DFT results

crystal & space group & case & method & remark & E_surf [J m⁻²] \\
\hline
sulvanite-type TaCu3S4 & - & (100) face & r2SCAN & may be polar & 0.71 \\
TlAgTe2 & I-42d & (001) surface & r2SCAN+rVV10 & - & 0.37 \\
HgCs2SiTe4 & C2 & (110) face & r2SCAN+rVV10 & - & 0.18 \\
Nb19Ge5 & P2/m & (010) face & r2SCAN & - & 2.25 \\
PrFeN2 & Cmcm & (150) surface & r2SCAN & - & 1.38 \\
LuS2 & Pnma & (111) face & r2SCAN+rVV10 & perhaps lowered by a distortion & 0.75 \\
RuSc3N & Pm-3m & (110) face & r2SCAN & perhaps lowered by a distortion & 1.82 \\
HgAgBa4GeAs & P4/mmm & (312) face & r2SCAN+rVV10 & - & 0.66 \\
Fe9AsTe7 & P4mm & (001) face & r2SCAN & may be polar & 0.11 \\
Co3Mn3Ge2P & P-62m & (11-21) face & r2SCAN & - & 1.36 \\
CsBr2Cl5 & P-1 & (01-1) surface & r2SCAN+rVV10 & - & 0.16 \\
TlBi & P21/m & (011) surface & r2SCAN & perhaps lowered by a distortion & 0.23 \\